DFT results

rev-vdW-DF2//r2SCAN+rVV10 gives the reaction Ru(EtCp)2 → C14H17Ru* + H* (by C-H scission; Ru(EtCp)2 = bis(ethylcyclopentadienyl)ruthenium) at a full inhibitor layer of pivalic acid (bound by tBuCOOH → C5H9O2* + ½ H2; 3.8 per nm²) on clean Ru(0001) (1.57 nm² surface unit cell) (remark: not checked against measurements; the inhibitors move aside, over an unknown barrier) a reaction energy from the separated reactants to the adsorbed products of 0.30 eV.
transition-state theory on optB88-vdW//r2SCAN+rVV10 predicts that the reaction [C6H6N]* + Hf(OtBu)4 → OtBu* + [C6H6N]Hf(OtBu)3 (Hf(OtBu)4 = tetrakis(tert-butoxo)hafnium) at a full inhibitor layer of aniline (bound by aniline → C6H6N* + ½ H2; 5.4 per nm²), less one molecule per cell, on clean Cu(111) (1.48 nm² surface unit cell, gas-phase pressure of 10 Pa) (remark: not checked against measurements; a higher saddle may lie on the way; a surface atom is drawn up, over an unknown barrier; an inhibitor lifts off the surface, over an unknown barrier; an unconfirmed saddle; with estimated vibrations) has a log10 of the first-order rate constant for reaction of the adsorbed species, in s⁻¹, at 250 °C of -10.7.
r2SCAN+rVV10//rev-vdW-DF2 predicts that Mo(NH2)Cl2* + H* → Mo(NH2)Cl* + HCl* on the Mo/N-terminated β-Mo2N(001) surface (remark: this method puts whole depositions too far uphill; the program warned about an electronic state) has a ΔE of reaction with adsorbates at infinite separation of 1.91 eV.
r2SCAN-D4/SMD//B3LYP-D4 predicts that H3O⁺-assisted cleavage of the Si–O bond by HF in water for the SiF3-OSiH3 cluster model of SiO2 (3 additional explicit water molecules, 1 M preassociated etchant, alternative associative pathway, not the lowest path found) (remark: this method missed its lab check) has a Δ‡G at 25 °C (greatest increase from the reactants or any preceding local minimum) of 47.5 kJ mol⁻¹.
PW6B95-D3(BJ)//ωB97X-D3(BJ) predicts that the entrance-channel complex for gas-phase formation of Rh(SiH3)(CO)4 from RhH(CO)4 and SiH2 by insertion (spin multiplicity 1) (remark: not checked against measurements) has a ΔH(298 K) relative to separated reactants of -70.8 kJ mol⁻¹.
ωB97X-D3(BJ) predicts that gaseous SnMe3(dmae)⁻ (doublet, anion of: (2-dimethylaminoethoxo)trimethyltin) (remark: the ion is at best metastable) has a highest Hirshfeld spin population on one methyl ligand of 0.22 and a Hirshfeld spin population on the 2-dimethylaminoethoxo ligand of 0.18.
PBE0-D3(BJ)//ωB97X-D3(BJ) predicts that the gas-phase protolysis Cu(iPr-amd) + N2H4 → Cu(NH2NH) + HiPr-amd (HiPr-amd: N,N'-diisopropylacetamidine, iPr-amd: N,N'-diisopropylacetamidinate) (remark: the same calculation in ωB97M-V missed its lab check on activation energies; the saddle lies below the separated products) has an enthalpy of activation at 298 K (singlet pathway, from separated reactants) of -85.7 kJ mol⁻¹.
HSE06 predicts that interstitial hydrogen near the interface of a pseudomorphic Si0.75Ge0.25 layer on Si(001) (Δz = 6.8 Å into Si from interface 1, 2 Si bonded in the +1 state, 1 Si in the -1 state) (remark: one site in one model; this method missed its lab check) has a (+1/-1) charge transition level above the VBM of Si0.75Ge0.25 of 0.52 eV, an Ec − E(+1/-1), Si0.75Ge0.25 of 0.40 eV, a (+1/-1) charge transition level above the Si VBM of 0.78 eV and a (+1/-1) charge transition level below the CBM of Si of 0.35 eV.
r2SCAN + SOC + Boltzmann transport with a constant relaxation time gives Ag2 K1 in P63/mmc, #194 (after r2SCAN structural relaxation) (remark: the same calculation in r2SCAN missed its lab check on Hall coefficients for a constant mean free path) an ordinary Hall coefficient for B ∥ a and ωcτ ≪ 1 at 295 K (RH < 0 for electrons) of -1.31 ×10⁻¹⁰ m³/C, a low-field ordinary Hall coefficient RH at 295 K for B ∥ c of -2.70 ×10⁻¹⁰ m³/C and an orientationally averaged weak-field ordinary Hall coefficient at 295 K of -1.77 ×10⁻¹⁰ m³/C.
ωB97M-V//ωB97X-D3(BJ) gives gaseous Ni(C2H4)(CO) (name: carbonyl(ethylene)nickel) a weight of Ni-centered 3d orbitals in the vertical-ionization hole orbital of 90 %, a weight of Ni-centered 4s orbitals in the vertical-ionization hole orbital of 7 % and a root-mean-square (RMS) radius of the orbital from which the electron is removed in vertical ionization of 0.9 Å.
harmonic transition-state theory on RPBE//rev-vdW-DF2 gives the reaction Ir(Cp)* → Ir* + (Cp)* on Al/Ir-terminated IrAl(110) (remark: DFT didn't follow the whole path) a 200 °C forward rate constant, log10(k/s⁻¹) of -7.9, a 300 °C forward rate constant, log10(k/s⁻¹) of -4.4, a 400 °C forward rate constant, log10(k/s⁻¹) of -1.9 and a log10(k_rev/s⁻¹) at 300 °C, per site at unit coverages of 8.6.
HSE06 on r2SCAN geometries gives a Zn atom (neighbours O at 1.96, 2.00, 2.06 and 2.22 Å; H at 1.74 Å; nearest metal In at 2.86 Å; 1.74 Å from the defect) at an O vacancy holding one H (charge -1; as H on metal; the missing O was bonded to 2 Ga and 1 Zn; nearest metals Zn at 1.4 Å, Ga at 1.4 Å, Ga at 2.0 Å, Zn at 3.4 Å and Zn at 3.7 Å) in a-InGaZnO4 (cooling rate 3 K/ps) (remark: such values missed their lab check; a learned potential made the glass; it may ionize in a larger cell; metals trap two of the electrons, and in HSE06 such forms are almost never as stable as charge +1) a ⁶⁷Zn quadrupolar coupling constant C_Q of 32.8 MHz and a quadrupole asymmetry parameter η of 0.15.